First-principles data

GeTe₆V in C2/m | HSE06 | calculated least direct gap 0.64 eV | calculated band gap with spin-orbit coupling 0.32 eV
BaGaSb₃ in Cc | HSE06 | calculated least direct gap 1.21 eV | calculated band gap with spin-orbit coupling 1.01 eV | calculated least direct gap with spin-orbit coupling 1.01 eV
ILaP in C2/m | HSE06 | calculated least direct gap 1.60 eV | calculated band gap with spin-orbit coupling 1.59 eV | calculated least direct gap with spin-orbit coupling 1.59 eV
F₁₉MgO₅V₆ in P1 | HSE06 | calculated least direct gap 2.76 eV
Cs₂F₄OSe in Cmcm | HSE06 | calculated least direct gap 6.77 eV | calculated band gap with spin-orbit coupling 6.69 eV
CaFeLaO₆V in P1 | r2SCAN+U | calculated least direct gap 1.24 eV
Cl₆CsFeIn in C2 | HSE06 | calculated least direct gap 3.55 eV
BiMgSbSr₂ in Cmc2₁ | HSE06 | calculated least direct gap 1.48 eV | calculated band gap with spin-orbit coupling 0.88 eV | calculated least direct gap with spin-orbit coupling 1.08 eV
Cs2AcPuO6 in Fm-3m | r2SCAN | calculated least direct gap 1.96 eV | calculated band gap with spin-orbit coupling 1.30 eV
CdCeCl₆ in C2/m | HSE06 | calculated least direct gap 2.87 eV | calculated band gap with spin-orbit coupling 2.76 eV
CsBiBe2Br8 in R-3 | r2SCAN+rVV10 | calculated least direct gap 3.21 eV | calculated band gap with spin-orbit coupling 1.98 eV
Ir₂S₃ in R3̄c | HSE06 | calculated least direct gap 2.18 eV | calculated band gap with spin-orbit coupling 1.91 eV | calculated least direct gap with spin-orbit coupling 2.11 eV
B₂O₆PaTl in C2/c | HSE06 | calculated least direct gap 4.74 eV | calculated band gap with spin-orbit coupling 4.65 eV | calculated least direct gap with spin-orbit coupling 4.65 eV
NbNpO₆Tl in P3̄1c | HSE06 | calculated least direct gap 2.88 eV
C₁₂H₁₂N₄ in C2/c | HSE06 | calculated least direct gap 1.88 eV | calculated band gap with spin-orbit coupling 1.88 eV
CaZrO3 in Cmcm | HSE06 | calculated least direct gap 4.74 eV | calculated band gap with spin-orbit coupling 4.55 eV